With optB86b-vdW, we obtain for a bilayer of BiTeI (Te-Bi-I from the bottom) on BiTeI (I-Bi-Te from the bottom) in AcB AcB stacking (stacking order: bottom → top, anions: uppercase) (remark: not checked against measurements) an interlayer shear mode of rigid layers of 16.6 cm-1 and an interlayer breathing mode of rigid layers of 21.5 cm-1.